Calculations on Zn3SSeTe in Cm, #8 with r²SCANh yield a theoretical energy gap of 2.20 eV.

With r²SCAN+SOC, we obtain for ZnAu2Mg3 in Cmmm, #65 a theoretical energy gap of 0.00 eV.

Calculations on MoSiGe in P3_212, #153 (at 9 GPa) with HISS yield a theoretical energy gap of 0.62 eV.

Calculations on GaIn2Zr3 in P4/mmm, #123 with DFT-PBEsol yield a theoretical energy gap of 0.00 eV.